Calculated properties

surface-hydroxylated m-HfO2(-111) (2.3 OH_t and 2.3 OH_br per nm²), Hf atom (in C13H17HfO; bonded to O and 10 C, and to O of the surface) of the adsorbed product of the step O-H* + Hf(MeCp)2Me(OMe) → O-Hf(MeCp)2(OMe)* + CH4, at a coverage of 0.76/nm² by r²SCAN ΔSCF on r²SCAN+rVV10 geometries (remark: its lab check passed, but had no case like this; the product may have lower forms; less sure for a transition metal in a compound) -> core-level Hf 4f7/2 binding-energy shift (relative to the substrate's own line) 0.09 eV, initial-state part of the Hf 4f7/2 shift (relative to the substrate's own line) 0.25 eV, final-state (screening) part of the Hf 4f7/2 shift (relative to the substrate's own line) -0.16 eV